DFT results

r2SCAN on r2SCAN+rVV10 geometries predicts that intact adsorbed CoCp(CO)2 on clean Al(111) (coverage 0.91 per nm²) (remark: partly dissociated, with a bond stretched by over 18%) has a work function of the adsorbate-covered surface of 4.25 eV.
r2SCAN on r2SCAN+rVV10 geometries gives intact adsorbed BuPO3H2 on Ru(0001), with a quarter layer of O in hcp hollows (2×2) (coverage 0.57 per nm²) a work function of the adsorbate-covered surface of 4.74 eV.
r2SCAN on r2SCAN+rVV10 geometries predicts that the adsorbed product of the step O-H* + ZnEt2 → O-ZnEt* + C2H6 on TiN(111), with a full layer of O in the places of the next N, and H on one O in three (coverage 1.08 per nm²) (remark: an idealized termination; the product may have lower forms) has a work function of the adsorbate-covered surface of 3.79 eV.
r2SCAN on r2SCAN+rVV10 geometries predicts that intact adsorbed Me2S2 on clean Cu(111) (coverage 1.14 per nm²) (remark: at best metastable, as a reacted form is lower) has a work function of the adsorbate-covered surface of 3.33 eV.
r2SCAN on r2SCAN+rVV10 geometries gives intact adsorbed SiH2(NMe2)2 on clean Mo(110) (coverage 0.89 per nm²) a work function of the adsorbate-covered surface of 3.69 eV.
r2SCAN on r2SCAN+rVV10 geometries predicts that intact adsorbed AlHMe2 on clean Ir(111) (coverage 0.98 per nm²) (remark: at best metastable, as a reacted form is lower) has a work function of the adsorbate-covered surface of 4.92 eV.
r2SCAN on r2SCAN+rVV10 geometries gives intact adsorbed H2O on clean Co(0001) (coverage 1.19 per nm²) a work function of the adsorbate-covered surface of 4.40 eV.
r2SCAN on r2SCAN+rVV10 geometries gives the adsorbed product of the step CoCp(CO)2 → Co(C5H5)(CO)* + CO* on clean Ni(111) (coverage 1.20 per nm²) (remark: the product may have lower forms) a work function of the adsorbate-covered surface of 4.56 eV.
r2SCAN on r2SCAN+rVV10 geometries predicts that reacted MoF6 (split into F5Mo (on O and W) and F (on W)) on W(110)-(2×1) with 0.5 ML of O in threefold hollow sites (coverage 0.88 per nm²) (remark: other products may be lower) has a work function of the adsorbate-covered surface of 5.72 eV.
r2SCAN on r2SCAN+rVV10 geometries predicts that intact adsorbed Ti(OiPr)4 on clean c-TaN(100) with a distorted structure (coverage 0.65 per nm²) (remark: the thin slab distorts; the surface is metastable, as it has a lower form) has a work function of the adsorbate-covered surface of 2.40 eV.
r2SCAN on r2SCAN+rVV10 geometries predicts that intact adsorbed InMe3 on pristine CoSi<sub>2</sub>(111) terminated by a complete Si–Co–Si triple layer (coverage 0.91 per nm²) (remark: at best metastable, as a reacted form is lower) has a work function of the adsorbate-covered surface of 5.46 eV.
r2SCAN on r2SCAN+rVV10 geometries predicts that intact adsorbed InCl3 on bare NiSi (010) substrate (Pnma axes, b < a, c) (coverage 0.89 per nm²) (remark: the thin slab distorts; the surface is metastable, as it has a lower form; partly dissociated, with a bond stretched by over 18%; at best metastable, as a reacted form is lower) has a work function of the adsorbate-covered surface of 4.68 eV.